{"formula": "VNICl3", "sg": "P-1", "xc": "r2SCAN+U+rVV10", "root-mean-square displacement of vanadium atoms along a at 298 K [Å]": 0.123, "u_rms(V) along b at 298 K [Å]": 0.122, "u_rms,∥c(V, 298 K) [Å]": 0.133, "root-mean-square displacement of nitrogen atoms along a at 298 K [Å]": 0.153, "u_rms(N) along b at 298 K [Å]": 0.126, "u_rms,∥c(N, 298 K) [Å]": 0.144}
{"formula": "EuMoO4", "sg": "I4_1/a", "xc": "r2SCAN meta-GGA", "u_rms,∥c(Eu, 298 K) [Å]": 0.079, "u_rms of Eu perpendicular to c at 298 K [Å]": 0.081, "u_rms,∥c(Mo, 298 K) [Å]": 0.085, "u_rms of Mo perpendicular to c at 298 K [Å]": 0.071, "u_rms,∥c(O, 298 K) [Å]": 0.100, "u_rms of O perpendicular to c at 298 K [Å]": 0.100}
{"formula": "CdGa2SnAs4", "sg": "I-42m", "xc": "r2SCAN+rVV10", "u_rms,∥c(Cd, 298 K) [Å]": 0.118, "u_rms of Cd perpendicular to c at 298 K [Å]": 0.118, "u_rms,∥c(Ga, 298 K) [Å]": 0.102, "u_rms of Ga perpendicular to c at 298 K [Å]": 0.101, "u_rms,∥c(Sn, 298 K) [Å]": 0.092, "u_rms of Sn perpendicular to c at 298 K [Å]": 0.098}
{"formula": "CuIn5Se8", "sg": "P-42m", "xc": "r2SCAN+rVV10", "u_rms,∥c(Cu, 298 K) [Å]": 0.150, "u_rms of Cu perpendicular to c at 298 K [Å]": 0.162, "u_rms,∥c(In, 298 K) [Å]": 0.121, "u_rms of In perpendicular to c at 298 K [Å]": 0.118, "u_rms,∥c(Se, 298 K) [Å]": 0.113, "u_rms of Se perpendicular to c at 298 K [Å]": 0.122}
{"formula": "Nb5Ge3", "sg": "I4/mcm", "xc": "r2SCAN meta-GGA", "u_rms,∥c(Nb, 298 K) [Å]": 0.065, "u_rms of Nb perpendicular to c at 298 K [Å]": 0.059, "u_rms,∥c(Ge, 298 K) [Å]": 0.075, "u_rms of Ge perpendicular to c at 298 K [Å]": 0.062}
{"formula": "K3Mo2O7Br", "sg": "P63/mmc", "xc": "r2SCAN meta-GGA", "u_rms,∥c(K, 298 K) [Å]": 0.172, "u_rms of K perpendicular to c at 298 K [Å]": 0.169, "u_rms,∥c(Mo, 298 K) [Å]": 0.097, "u_rms of Mo perpendicular to c at 298 K [Å]": 0.128, "u_rms,∥c(O, 298 K) [Å]": 0.152, "u_rms of O perpendicular to c at 298 K [Å]": 0.191}
{"formula": "SrAgScSe3", "sg": "P21/m", "xc": "r2SCAN meta-GGA", "root-mean-square displacement of silver atoms along a at 298 K [Å]": 0.164, "u_rms(Ag) along b at 298 K [Å]": 0.131, "u_rms,∥c(Ag, 298 K) [Å]": 0.117, "root-mean-square displacement of strontium atoms along a at 298 K [Å]": 0.114, "u_rms(Sr) along b at 298 K [Å]": 0.093, "u_rms,∥c(Sr, 298 K) [Å]": 0.119}
{"formula": "K2Cu3US5", "sg": "Cmcm", "xc": "r2SCAN meta-GGA", "root-mean-square displacement of potassium atoms along a at 298 K [Å]": 0.132, "u_rms(K) along b at 298 K [Å]": 0.128, "u_rms,∥c(K, 298 K) [Å]": 0.151, "root-mean-square displacement of copper atoms along a at 298 K [Å]": 0.112, "u_rms(Cu) along b at 298 K [Å]": 0.135, "u_rms,∥c(Cu, 298 K) [Å]": 0.117}
{"formula": "TiRhSi", "sg": "Pnma", "xc": "r2SCAN meta-GGA", "root-mean-square displacement of silicon atoms along a at 298 K [Å]": 0.070, "u_rms(Si) along b at 298 K [Å]": 0.066, "u_rms,∥c(Si, 298 K) [Å]": 0.072}
{"formula": "Cu3NbSe2S2", "sg": "Cmm2", "xc": "r2SCAN meta-GGA", "root-mean-square displacement of copper atoms along a at 298 K [Å]": 0.117, "u_rms(Cu) along b at 298 K [Å]": 0.122, "u_rms,∥c(Cu, 298 K) [Å]": 0.120, "root-mean-square displacement of niobium atoms along a at 298 K [Å]": 0.077, "u_rms(Nb) along b at 298 K [Å]": 0.079, "u_rms,∥c(Nb, 298 K) [Å]": 0.079}
{"formula": "Hg3AsS4Cl", "sg": "P6_3mc", "xc": "r2SCAN+rVV10", "u_rms,∥c(Hg, 298 K) [Å]": 0.201, "u_rms of Hg perpendicular to c at 298 K [Å]": 0.142, "u_rms,∥c(As, 298 K) [Å]": 0.128, "u_rms of As perpendicular to c at 298 K [Å]": 0.115, "u_rms,∥c(S, 298 K) [Å]": 0.143, "u_rms of S perpendicular to c at 298 K [Å]": 0.118}
{"formula": "InAl7N8", "sg": "Cm", "xc": "r2SCAN meta-GGA", "root-mean-square displacement of nitrogen atoms along a at 298 K [Å]": 0.061, "u_rms(N) along b at 298 K [Å]": 0.060, "u_rms,∥c(N, 298 K) [Å]": 0.060}
{"formula": "BaMgPF", "sg": "P4/nmm", "xc": "r2SCAN meta-GGA", "u_rms,∥c(Ba, 298 K) [Å]": 0.099, "u_rms of Ba perpendicular to c at 298 K [Å]": 0.096, "u_rms,∥c(Mg, 298 K) [Å]": 0.102, "u_rms of Mg perpendicular to c at 298 K [Å]": 0.087, "u_rms,∥c(P, 298 K) [Å]": 0.095, "u_rms of P perpendicular to c at 298 K [Å]": 0.087}
{"formula": "NbMnP", "sg": "Pnma", "xc": "r2SCAN meta-GGA", "root-mean-square displacement of phosphorus atoms along a at 298 K [Å]": 0.061, "u_rms(P) along b at 298 K [Å]": 0.058, "u_rms,∥c(P, 298 K) [Å]": 0.064}
{"formula": "AgAlSiTe4", "sg": "I-4", "xc": "r2SCAN+rVV10", "u_rms,∥c(Te, 298 K) [Å]": 0.115, "u_rms of Te perpendicular to c at 298 K [Å]": 0.115}
{"formula": "LuInO3", "sg": "P6_3cm", "xc": "r2SCAN meta-GGA", "u_rms,∥c(Lu, 298 K) [Å]": 0.065, "u_rms of Lu perpendicular to c at 298 K [Å]": 0.064, "u_rms,∥c(In, 298 K) [Å]": 0.059, "u_rms of In perpendicular to c at 298 K [Å]": 0.068, "u_rms,∥c(O, 298 K) [Å]": 0.074, "u_rms of O perpendicular to c at 298 K [Å]": 0.078}
{"formula": "Sr2ScAlS5", "sg": "Cmc21", "xc": "r2SCAN meta-GGA", "root-mean-square displacement of strontium atoms along a at 298 K [Å]": 0.087, "u_rms(Sr) along b at 298 K [Å]": 0.115, "u_rms,∥c(Sr, 298 K) [Å]": 0.113, "root-mean-square displacement of scandium atoms along a at 298 K [Å]": 0.085, "u_rms(Sc) along b at 298 K [Å]": 0.092, "u_rms,∥c(Sc, 298 K) [Å]": 0.096}
{"formula": "Ca2Ga2Se2S3", "sg": "P-3m1", "xc": "r2SCAN+rVV10", "u_rms,∥c(S, 298 K) [Å]": 0.098, "u_rms of S perpendicular to c at 298 K [Å]": 0.105}
{"formula": "ZnScInS4", "sg": "Imma", "xc": "r2SCAN meta-GGA", "root-mean-square displacement of zinc atoms along a at 298 K [Å]": 0.104, "u_rms(Zn) along b at 298 K [Å]": 0.101, "u_rms,∥c(Zn, 298 K) [Å]": 0.102, "root-mean-square displacement of scandium atoms along a at 298 K [Å]": 0.090, "u_rms(Sc) along b at 298 K [Å]": 0.100, "u_rms,∥c(Sc, 298 K) [Å]": 0.098}
{"formula": "NaCdPO4", "sg": "Pnma", "xc": "r2SCAN meta-GGA", "root-mean-square displacement of sodium atoms along a at 298 K [Å]": 0.135, "u_rms(Na) along b at 298 K [Å]": 0.111, "u_rms,∥c(Na, 298 K) [Å]": 0.103, "root-mean-square displacement of cadmium atoms along a at 298 K [Å]": 0.081, "u_rms(Cd) along b at 298 K [Å]": 0.084, "u_rms,∥c(Cd, 298 K) [Å]": 0.090}
{"formula": "CoSi3P3", "sg": "P2_1", "xc": "r2SCAN meta-GGA", "root-mean-square displacement of phosphorus atoms along a at 298 K [Å]": 0.064, "u_rms(P) along b at 298 K [Å]": 0.064, "u_rms,∥c(P, 298 K) [Å]": 0.063}
{"formula": "RbScO2", "sg": "P6_3/mmc", "xc": "r2SCAN meta-GGA", "u_rms,∥c(Rb, 298 K) [Å]": 0.096, "u_rms of Rb perpendicular to c at 298 K [Å]": 0.086, "u_rms,∥c(Sc, 298 K) [Å]": 0.071, "u_rms of Sc perpendicular to c at 298 K [Å]": 0.066, "u_rms,∥c(O, 298 K) [Å]": 0.077, "u_rms of O perpendicular to c at 298 K [Å]": 0.075}
{"formula": "WFeB", "sg": "Pnma", "xc": "r2SCAN meta-GGA", "root-mean-square displacement of tungsten atoms along a at 298 K [Å]": 0.048, "u_rms(W) along b at 298 K [Å]": 0.048, "u_rms,∥c(W, 298 K) [Å]": 0.049, "root-mean-square displacement of iron atoms along a at 298 K [Å]": 0.051, "u_rms(Fe) along b at 298 K [Å]": 0.059, "u_rms,∥c(Fe, 298 K) [Å]": 0.050}
{"formula": "Li2PdO2", "sg": "Immm", "xc": "r2SCAN meta-GGA", "root-mean-square displacement of lithium atoms along a at 298 K [Å]": 0.112, "u_rms(Li) along b at 298 K [Å]": 0.095, "u_rms,∥c(Li, 298 K) [Å]": 0.115, "root-mean-square displacement of palladium atoms along a at 298 K [Å]": 0.057, "u_rms(Pd) along b at 298 K [Å]": 0.084, "u_rms,∥c(Pd, 298 K) [Å]": 0.066}
{"formula": "WMoSe4", "sg": "P-6m2", "xc": "r2SCAN+rVV10", "u_rms,∥c(W, 298 K) [Å]": 0.075, "u_rms of W perpendicular to c at 298 K [Å]": 0.060, "u_rms,∥c(Mo, 298 K) [Å]": 0.077, "u_rms of Mo perpendicular to c at 298 K [Å]": 0.062, "u_rms,∥c(Se, 298 K) [Å]": 0.080, "u_rms of Se perpendicular to c at 298 K [Å]": 0.072}
{"formula": "Sr7CaPd2O12", "sg": "R32", "xc": "r2SCAN meta-GGA", "u_rms,∥c(O, 298 K) [Å]": 0.078, "u_rms of O perpendicular to c at 298 K [Å]": 0.085}
{"formula": "pseudowollastonite-type SrGeO3", "xc": "r2SCAN meta-GGA", "root-mean-square displacement of oxygen atoms along a at 298 K [Å]": 0.106, "u_rms(O) along b at 298 K [Å]": 0.106, "u_rms,∥c(O, 298 K) [Å]": 0.099}
{"formula": "Ag3GeP7", "sg": "P2_1/m", "xc": "r2SCAN meta-GGA", "root-mean-square displacement of silver atoms along a at 298 K [Å]": 0.104, "u_rms(Ag) along b at 298 K [Å]": 0.118, "u_rms,∥c(Ag, 298 K) [Å]": 0.104, "root-mean-square displacement of germanium atoms along a at 298 K [Å]": 0.089, "u_rms(Ge) along b at 298 K [Å]": 0.089, "u_rms,∥c(Ge, 298 K) [Å]": 0.087}
{"formula": "MnPtS4", "sg": "C2/m", "xc": "r2SCAN+rVV10", "root-mean-square displacement of sulfur atoms along a at 298 K [Å]": 0.096, "u_rms(S) along b at 298 K [Å]": 0.079, "u_rms,∥c(S, 298 K) [Å]": 0.083}
{"formula": "Mg2VO3", "sg": "Immm", "xc": "r2SCAN+U", "root-mean-square displacement of magnesium atoms along a at 298 K [Å]": 0.063, "u_rms(Mg) along b at 298 K [Å]": 0.066, "u_rms,∥c(Mg, 298 K) [Å]": 0.063, "root-mean-square displacement of vanadium atoms along a at 298 K [Å]": 0.059, "u_rms(V) along b at 298 K [Å]": 0.053, "u_rms,∥c(V, 298 K) [Å]": 0.053}
{"formula": "BaMgSbF", "sg": "P4/nmm", "xc": "r2SCAN+rVV10", "u_rms,∥c(F, 298 K) [Å]": 0.120, "u_rms of F perpendicular to c at 298 K [Å]": 0.116}
{"formula": "La2Cu2O2SeS", "sg": "P4mm", "xc": "r2SCAN meta-GGA", "u_rms,∥c(Se, 298 K) [Å]": 0.099, "u_rms of Se perpendicular to c at 298 K [Å]": 0.094, "u_rms,∥c(S, 298 K) [Å]": 0.098, "u_rms of S perpendicular to c at 298 K [Å]": 0.102}